Simulation summary

According to r2SCAN+rVV10, the reaction Hf(OtBu)4 → C16H35HfO4* + H* (by C-H scission; Hf(OtBu)4 = tetrakis(tert-butoxo)hafnium) at a full inhibitor layer of ethanol (bound by EtOH → C2H5O* + ½ H2; 5.7 per nm²), less one molecule per cell, on clean (0001) surface of ruthenium (A = 1.57 nm² per cell) (remark: an unconfirmed saddle; the inhibitors move aside, over an unknown barrier) has a transition-state Bader charge of the reacting Ru atom of 0.11 e, a transition-state Bader charge of the reacting C atom of -0.17 e and a transition-state Bader charge of the reacting H atom of -0.06 e.
According to r2SCAN+rVV10, the reaction H2 → H* + H* on bare RuO2(110) (1.18 nm² cell) (remark: r2SCAN+rVV10's magnetism here may be an artefact) has a transition-state Bader charge of the reacting Ru atom of 1.68 e and a transition-state Bader charge of the reacting O atom of -0.91 e.